DFT results

## Au3 Cd1 Mg2 Y3 (space group Amm2, #38)
r2SCAN meta-GGA results
volume: 23 Å3/atom

## Mg4 Ni1 (space group I4/m, #87)
r2SCAN meta-GGA results
Re εr at 633 nm wavelength: -10
absorptive part ε2 of the complex permittivity for 633 nm light: 32

## K1 S2 U1 (space group R-3m, #166)
r²SCAN+rVV10 results
E_form: -1.8 eV per atom

## Ir1 O12 Sm6 (space group R-3, #148)
r²SCAN shifted to the HSE06 gap results
remark: 4f levels left out
calculated excess of the optical onset over the energy gap: 0.09 eV
photon energy at which the direct absorption coefficient reaches 10 μm⁻¹: 2.35 eV
coefficient of direct absorption for 589 nm light: 0.00 per μm
ideal solar cell efficiency for a 0.5 μm thick absorber with direct absorption only: 17.7 %

## Ba1 Pt2 (space group Fd-3m, #227)
r2SCAN meta-GGA results
shear modulus G: 41.0 GPa
modulus of elasticity: 110 GPa
transverse contraction ratio: 0.34
D_calc: 13.7 g cm⁻³
K: 116 GPa
elastic anisotropy (universal index): 0.07

## Cu2 Mg2 Sn2 Sr1 (space group R-3m, #166)
r2SCAN meta-GGA results
CIE 1976 lightness: 74
CIELAB a*: 2
b* value: -2
C*: 3

## ZrNb2C3 (space group Immm)
r2SCAN meta-GGA results
average imaginary part of the interband relative permittivity (800–2500 nm): 19

## La2AuC2 (space group C2/c)
r2SCAN meta-GGA results
CIE 1976 lightness: 72
CIELAB a*: 0.00
b* value: 33
C*: 33

## Mn1 Zn2 (space group P6/mmm, #191)
r2SCAN meta-GGA results
Re εr at 633 nm wavelength: -1.4
absorptive part ε2 of the complex permittivity for 633 nm light: 22

## SrVN2 (space group P21/c)
r2SCAN meta-GGA results
elastic stiffness constant C44: 43.9 GPa
elastic stiffness constant C55: 53.4 GPa
elastic stiffness constant C66: 36.6 GPa
elastic stiffness constant C15: 5.7 GPa
elastic stiffness constant C25: 5.9 GPa
elastic stiffness constant C35: -24.3 GPa

## ordered BaPt₃In₀.₅Ga₀.₅ (space group R-3m, #166)
r2SCAN meta-GGA results
nearest-neighbour Pt–Ga distance: 2.47 Å
nearest-neighbour Pt–In distance: 2.68 Å
nearest-neighbour Ba–Pt distance: 3.25 Å

## Ga1 Ge5 La8 (space group I-4, #82)
r2SCAN meta-GGA results
4p orbital population per Ga atom (occupied states): 2.2
DOS-weighted average of E − EF over occupied Ga 4p states: -0.77 eV
4s orbital population per Ge atom (occupied states): 1.4
DOS-weighted average of E − EF over occupied Ge 4s states: -7.47 eV
4p orbital population per Ge atom (occupied states): 3.0
DOS-weighted average of E − EF over occupied Ge 4p states: -1.30 eV